formula  space group  method  ΔHf [eV per atom]
Na2Li2Sr2CaSi2N6  No. 8  r2SCAN  -0.92